| crystal | symmetry | functional | E_f [eV per atom] |
|---|---|---|---|
| monoclinic ordered PbSnSe0.5STe0.5 | Cm, No. 8 | vdW-DF2 | -0.6 |